{"formula": "orthorhombic CoRh2CuAl8", "sg": "Cmmm", "xc": "PW91", "DOS near EF (about ±0.4 eV) [states/eV per atom]": 0.414}
{"formula": "monoclinic HfNbO4", "sg": "Pc", "xc": "DFT (PBEsol)", "DOS near EF (about ±0.4 eV) [states/eV per atom]": 0.403}
{"formula": "ZrTiVN3", "sg": "P-3m1", "case": "P-3m1 order with 0% unlike pairs", "xc": "rev-vdW-DF2", "DOS near EF (about ±0.4 eV) [states/eV per atom]": 0.543}
{"formula": "orthorhombic Na4Mn4PAs3", "sg": "Pmm2", "case": "ISPIN = 1", "xc": "r2SCAN meta-GGA", "DOS near EF (about ±0.4 eV) [states/eV per atom]": 0.796}
{"formula": "tetragonal Nb4NiSi", "sg": "P4/mcc", "xc": "DFT-LDA", "DOS near EF (about ±0.4 eV) [states/eV per atom]": 0.895}
{"formula": "MgRuSn4", "sg": "I4/mcm", "case": "+2.4% biaxial strain in the (001) plane, other dimensions held", "xc": "DFT (PBE)", "remark": "doubtful", "DOS near EF (about ±0.4 eV) [states/eV per atom]": 0.298, "energy difference ΔE with respect to the unstrained lattice [meV atom⁻¹]": 13.16}
{"formula": "rhombohedral Ge3Bi2Te6", "sg": "R3m", "xc": "DFT-LDA", "DOS near EF (about ±0.4 eV) [states/eV per atom]": 0.198}
{"formula": "tetragonal Ta5Si3", "xc": "DFT-LDA", "DOS near EF (about ±0.4 eV) [states/eV per atom]": 0.381}